Calculated properties

At the optB88-vdW level, Zr3RuAl3Ge2 [P31m, no. 157] shows a density of states within about 0.4 eV of the Fermi energy of 0.549 states/eV per atom.

According to DFT-PBEsol, vanadium-site manganese in Zr2V3Ir [R-3m, no. 166] (1 out of 12) (remark: doubtful: the average over energy may be far from the value at the Fermi level itself, and can even change the other way) has a density of states within about 0.4 eV of the Fermi energy of 0.889 states/eV per atom.

According to r2SCAN+SOC, the neutral hydrogen interstitial in ThRuSi3 [I4mm, no. 107] (25-atom simulation cell) has a density of states within about 0.4 eV of the Fermi energy of 0.332 states/eV per atom.

According to hybrid DFT (HSE06), barium-site lanthanum in Ba2AuSb [P4/mmm, no. 123] (1 out of 16) has a density of states within about 0.4 eV of the Fermi energy of 0.268 states/eV per atom.

At the MS-B86bl level, oxygen-site fluorine in SrCu7O12 [Im-3, no. 204] (1 out of 24) shows a density of states within about 0.4 eV of the Fermi energy of 0.386 states/eV per atom.

According to r2SCAN+D3(BJ), Ti2Sn3SSe9 [P1, no. 1] has a density of states within about 0.4 eV of the Fermi energy of 0.315 states/eV per atom.

According to rVV10, CdI2-type HfTe2 has a density of states within about 0.4 eV of the Fermi energy of 0.273 states/eV per atom.

At the DFT-PBEsol level, B substituting for P (site 1 of 3) in Ta5NbAs3P3 [P3m1] (1 in 9) shows a density of states within about 0.4 eV of the Fermi energy of 0.386 states/eV per atom.

At the DFT (LDA) level, Pt5Se8Te2 [P-3m1, no. 164] shows a density of states within about 0.4 eV of the Fermi energy of 0.325 states/eV per atom.

At the DFT (r2SCAN) level, La2Cu2GeSn [P-6m2] shows a density of states within about 0.4 eV of the Fermi energy of 0.427 states/eV per atom.

At the WC level, a neutral Ag vacancy in BaAg2Sn3 [P6/mmm] (36-atom cell) shows a density of states within about 0.4 eV of the Fermi energy of 0.394 states/eV per atom.

According to HSEsol, PbO2 [Pnma, no. 62] has a density of states within about 0.4 eV of the Fermi energy of 0.070 states/eV per atom.

At the MS0 level, neutral interstitial barium in BaMg6Zn4 [P-6m2, no. 187] (33-atom simulation cell) shows a density of states within about 0.4 eV of the Fermi energy of 0.389 states/eV per atom.

In the lab, NdRu2Si2 (I4/mmm) shows an ordered moment of 3.23 μB (for Nd). At the DFT (r2SCAN) level, NdRu2Si2 [I4/mmm, no. 139] (remark: doubtful: the cell isn't fully relaxed) shows a density of states within about 0.4 eV of the Fermi energy of 0.973 states/eV per atom, a spin polarization near the Fermi level of 54.56 % and a largest single-site spin moment (m_max) of 3.357 Bohr magnetons.

At the DFT (r2SCAN) level, hafnium-site calcium (14-fold site) in Hf3AlN [Cmcm, no. 63] (doped with 5.56% calcium) shows a density of states within about 0.4 eV of the Fermi energy of 0.468 states/eV per atom.

At the MS1 level, a neutral missing sulfur atom (site 2 of 3) in Pt2S3 [R-3m, no. 166] (30-atom simulation cell) shows a density of states within about 0.4 eV of the Fermi energy of 0.281 states/eV per atom.